crystal, space group, case, functional, result
TiGeO4, I-4m2, -1.2% biaxial strain in the (110) plane, optB88-vdW, "calculated direct gap Eg,dir 2.579 eV"
Ge3Si2, R-3m, +1.5% biaxial strain in the (0001) plane, CAM-B3LYP, "calculated direct gap Eg,dir 3.499 eV; strain energy 6.437 meV atom⁻¹; direction-averaged in-plane stress σip (positive for tension) 3.097 GPa"